{"formula": "Al2Ga2In3As7", "sg": "P1", "case": "neutral antisite In on the Ga sublattice (In_Ga) (site 2 of 2), 28-atom cell, from the pure elements", "xc": "SevenNet-l3i5 (machine-learned potential)", "formation energy E_f [eV]": 0.27}